| Compound | System | Method | Remark | Infrared band strength per cell for out-of-plane polarisation [km/mol] |
|---|---|---|---|---|
| α-cristobalite SiO2(101) with 4.9 single silanols per nm² | band of the antisymmetric C-H stretch of CH3 bonded to Si (6 modes per cell) at the reacting site after the step Hf-O-H* + SiMe3(NMe2) → Hf-O-SiMe3* + HNMe2 (earlier: HfCl4 binds at O-H and loses Cl as HCl, then H2O replaces the grafted group's Cl with OH, releasing HCl (three times)), 1.6 nm² cell | r2SCAN+rVV10 | not checked against measurements; the product may have lower forms | 9.3 |